DFT results

crystal, symmetry, system, theory, electron work function [eV]
Pt3Ga2GeSi3, Pcca, (101) surface, r2SCAN meta-GGA, 4.6
BaLaTe2, R-3m, (10-17) surface, r2SCAN+rVV10, 2.7
Sn₄ZnPt₅Pd₄Sc₅(120) slab, "I-4, no. 82", -, r2SCAN meta-GGA, 4.0
Ga₈Pt₃Tm₃(031) slab, "Immm, no. 71", -, r2SCAN meta-GGA, 3.9